Computed values

| crystal | symmetry | system | method | remark | result |
|---|---|---|---|---|---|
| decomposition of NH3* to NH2* + H* over silicon-terminated NbSi2(10-12) with preadsorbed nitrogen (5.9 atoms/nm²) | - | cell cross-section 1.53 nm^2 | r2SCAN+rVV10//rev-vdW-DF2 | the same calculation in rev-vdW-DF2 missed its lab check on clean surfaces' barriers; the layer has a lower arrangement that the search missed; the surface itself rearranges; counts from the reactant's rearranged layer; the top may be too high, as its layer is in a higher form than the reactant's | ETS(covered) − ETS(clean), both relative to the gas phase -0.22 eV |
| monoclinic hafnium(IV) oxide | P2_1/c | C_O–Sn_Hf, O site surrounded by 3 Hf atoms averaging 2.08 Å away, m_tot(q = +2) = 0 μB, m_tot(q = +1) = 1 μB, q = +1 not in its ground-state configuration | r²SCAN | it has rearranged away from the named sites; one charge is never the lowest (negative U); the host also self-traps holes; from an extrapolated curve; such barriers missed their lab check, and real ones can be far lower | non-radiative hole-capture barrier by Marcus theory, starting from charge state +1 2.08 eV |
| dissociation of adsorbed CH3N(CH3)CHCH into adsorbed N(CH3)2 and C2H2 on the Al-terminated NiAl(100) surface | - | - | optB88-vdW//rev-vdW-DF2 | the same calculation in rev-vdW-DF2 missed its lab check | activation energy (Ea) relative to the adsorbed reactant state 0.51 eV |
| a-InGaZnO (In:Ga:Zn = 1:4:1) | - | O atom (bonded to 1 In and 2 Ga; 3.03 Å from the defect) at an O vacancy (charge 0; the missing O was bonded to 1 In, 2 Ga and 1 Zn; nearest metals Ga at 1.5 Å, Zn at 1.8 Å, In at 2.3 Å, Ga at 2.8 Å and Zn at 3.1 Å) | LAK on r2SCAN geometries | such values missed their lab check; a learned potential made the glass | ¹⁷O quadrupole coupling C_Q (eQV_zz/h) 3.89 MHz |